DFT results

## the aqueous equilibrium [SiO2(OH)2]²⁻ + C2H4O2 ⇌ [SiO2(C2H3O2)(OH)]²⁻ + H2O, ligand, in any protonation state: acetate
ωB97M-V/C-PCM//B3LYP-D4 with no outer waters results
remark: not checked against measurements, and ωB97M-V/SMD's mean absolute error on binding constants is 8.1 log units
log10(K_eq) at T = 25 °C: 1.2

## aqueous equilibrium [Zr(OH)4(H2O)2] + HSO3⁻ + H⁺ ⇌ [Zr(SO3)(OH)2(H2O)4], ligand, in any protonation state: sulfite
r2SCAN-D4/SMD//B3LYP-D4 with no outer waters and a literature proton hydration energy results
remark: not checked against measurements, and ωB97M-V/SMD's mean absolute error on binding constants is 8.1 log units
log10(K_eq) at T = 25 °C: 6.9

## formation of [MoOF4(OH)]⁻ and H2O from [MoO2F3(H2O)]⁻ and HF in aqueous media
PBE0-D3(BJ)/SMD//B3LYP-D4 with no outer waters results
remark: not checked against measurements, and ωB97M-V/SMD's mean absolute error on binding constants is 8.1 log units
log10(K_eq) at T = 25 °C: -3.6

## reaction [TaO(OH)3(H2O)2] + CH3O3S⁻ + H⁺ ⇌ [Ta(CH3O3S)(OH)4(H2O)] + H2O in aqueous solution, ligand, in any protonation state: methanesulfonate
ωB97M-V/SMD//B3LYP-D4 with 12 explicit outer waters plus a DLPNO-CCSD(T) correction found without them results
remark: not checked against measurements, and ωB97M-V/SMD's mean absolute error on binding constants is 1.8 log units
log10(K_eq) at T = 25 °C: 0.3

## the aqueous equilibrium [SbCl3(OH)]⁻ + Cl⁻ + H⁺ ⇌ [SbCl4(H2O)]⁻
ωB97M-V/SMD//B3LYP-D4 with no outer waters and a literature proton hydration energy results
remark: not checked against measurements, and ωB97M-V/SMD's mean absolute error on binding constants is 8.1 log units
log10(K_eq) at T = 25 °C: 2.4
standard free energy of reaction (ΔG°_r, 25 °C): -13.7 kJ/mol

## formation of [SiF3(OH)(H2O)2] from [SiF2(OH)2(H2O)] and HF in aqueous solution
PBE0-D3(BJ)/SMD//B3LYP-D4 with 12 explicit outer waters results
remark: not checked against measurements, and ωB97M-V/SMD's mean absolute error on binding constants is 1.8 log units
log10(K_eq) at T = 25 °C: 1.6

## reaction [HfCl2(OH)4]²⁻ + Cl⁻ + H⁺ ⇌ [HfCl3(OH)3]²⁻ + H2O in aqueous solution
r2SCAN-D4/SMD//B3LYP-D4 with 12 explicit outer waters results
remark: not checked against measurements, and ωB97M-V/SMD's mean absolute error on binding constants is 1.8 log units
log10(K_eq) at T = 25 °C: 1.5

## formation of [GeF(OH)4]⁻ and H2O from [Ge(OH)5]⁻ and HF in aqueous media
LC-ωPBE-D3(BJ)/SMD//B3LYP-D4 with no outer waters results
remark: not checked against measurements, and ωB97M-V/SMD's mean absolute error on binding constants is 8.1 log units
log10(K_eq) at T = 25 °C: 10.5

## binding of neutral C6H6O2 to [Ti(OH)4(H2O)2] in water yielding [Ti(C6H4O2)(OH)2(H2O)2] and 2 H2O, ligand, in any protonation state: catecholate
DLPNO-CCSD(T)/CBS//B3LYP-D4 plus ωB97M-V/SMD solvation with no outer waters results
remark: not checked against measurements, and ωB97M-V/SMD's mean absolute error on binding constants is 8.1 log units
log10(K_eq) at T = 25 °C: 9.0

## the aqueous equilibrium [Zr(OH)2(H2O)6]²⁺ + C2H5NO2 ⇌ [Zr(C2H5NO2)(OH)2(H2O)4]²⁺ + 2 H2O, ligand, in any protonation state: glycinate
r2SCAN-D4/SMD//B3LYP-D4 with 12 explicit outer waters results
remark: not checked against measurements, and ωB97M-V/SMD's mean absolute error on binding constants is 1.8 log units
log10(K_eq) at T = 25 °C: 0.4

## the aqueous equilibrium [Ti(OH)4(H2O)2] + C6H6O ⇌ [Ti(C6H5O)(OH)3(H2O)] + 2 H2O, ligand, in any protonation state: phenolate
r2SCAN-D4/SMD//B3LYP-D4 with 12 explicit outer waters results
remark: not checked against measurements, and ωB97M-V/SMD's mean absolute error on binding constants is 1.8 log units
log10(K_eq) at T = 25 °C: 3.3

## formation of [BF4]⁻ and H2O from [BF3(OH)]⁻ and HF in aqueous media
PBE0-D3(BJ)/SMD//B3LYP-D4 with no outer waters results
remark: not checked against measurements, and ωB97M-V/SMD's mean absolute error on binding constants is 8.1 log units
log10(K_eq) at T = 25 °C: 7.7

## reaction [Zr(OH)2(H2O)6]²⁺ + NH3 ⇌ [Zr(NH3)(OH)2(H2O)5]²⁺ + H2O in aqueous solution
PBE0-D3(BJ)/SMD//B3LYP-D4 with no outer waters results
remark: not checked against measurements, and ωB97M-V/SMD's mean absolute error on binding constants is 8.1 log units
log10(K_eq) at T = 25 °C: 3.5

## formation of [NbOF4(H2O)]⁻ and H2O from [NbOF3(OH)(H2O)]⁻ and HF in aqueous media
ωB97M-V/SMD//B3LYP-D4 with 12 explicit outer waters plus a DLPNO-CCSD(T) correction found without them results
remark: not checked against measurements, and ωB97M-V/SMD's mean absolute error on binding constants is 1.8 log units
log10(K_eq) at T = 25 °C: 6.2

## the aqueous equilibrium [Ge(OH)4] + C2H2O4 ⇌ [Ge(C2O4)(OH)2(H2O)2], ligand, in any protonation state: oxalate
r2SCAN-D4/SMD//B3LYP-D4 with no outer waters results
remark: not checked against measurements, and ωB97M-V/SMD's mean absolute error on binding constants is 8.1 log units
log10(K_eq) at T = 25 °C: -1.3

## binding of C2H6O2 to [MoO4]²⁻ in water to give [MoO3(C2H4O2)(H2O)]²⁻, ligand, in any protonation state: ethylene glycol
PBE0-D3(BJ)/SMD//B3LYP-D4 with 12 explicit outer waters results
remark: not checked against measurements, and ωB97M-V/SMD's mean absolute error on binding constants is 1.8 log units
log10(K_eq) at T = 25 °C: -7.1